Calculated properties

| compound | case | method | remark | result |
|---|---|---|---|---|
| SiO2(101) (α-cristobalite) with 4.9 F nm⁻² | ligand transfer F* + AlCl2(CH3) → Cl* + AlFCl(CH3), which hands Cl to a top Si atom (originally bonded to 3 O and 1 F), lateral cell area of 1.63 nm² | ωB97M-V//r2SCAN+rVV10 | r2SCAN+rVV10 missed its lab check on barriers; a higher saddle may lie on the way | forward activation barrier starting from the adsorbed reactant 0.89 eV; transition-state energy vs. reactants at infinite separation 0.22 eV; energy barrier of the back reaction from the adsorbed products 0.27 eV; overall energy barrier, desorption included (largest energy rise from any state to any later state) 0.94 eV |
| otherwise Cl-covered Si(001) with a (2×1) reconstruction | reaction GeH3C4H9(g) → GeH2C4H9* + H* (dissociative adsorption) at the two atoms of one dimer (bare Si and bare Si), 2.36 nm² slab cell | rev-vdW-DF2//r2SCAN+rVV10 | r2SCAN+rVV10 missed its lab check on barriers | surface reaction barrier from the adsorbed reactant, E_act 0.30 eV; saddle-point energy relative to the separated reactants -0.73 eV; activation energy for the back reaction 1.48 eV; effective energy barrier (largest climb from any state to any later state on the path) 0.30 eV |